DFT results

- Mg4CdS5 (R-3m, rhombohedral): HSEsol calculated band gap 2.89 eV
- gamma-ferrous orthosilicate: r2SCAN+U lead of parallel spins over the best other order -2.5 meV per magnetic atom
- InMoF6 (Imma, orthorhombic): DFT-PBEsol energy of formation -2.31 eV/atom
- Ta5C2PS2 (P3m1, trigonal): DFT-r2SCAN energy of formation -0.93 eV/atom
- Rb2Al2H3 (C2/m): DFT-r2SCAN energy of formation -0.15 eV/atom
- CsYCdSe3 (Cmcm, orthorhombic): DFT-r2SCAN energy of formation -1.61 eV/atom
- CoFeO(AsO4) (C2/c, monoclinic): r2SCAN+U largest altermagnetic splitting 0.49 eV, mean altermagnetic splitting 0.070 eV, lead of the best altermagnetic order over the best other 16.6 meV per magnetic atom
- CaY2Se4 (I-42d, tetragonal): DFT-PBE volume 24.1 Å³/atom